{"compound": "SiO2 with the STF topology at 310 K and 2.2 bar", "system": "20% Xe/Kr feed, P_des = 0.02 bar", "method": "VASP (rev-vdW-DF2)", "deliverable capacity [mmol/g]": 0.831, "desorption percentage [%]": 79.0}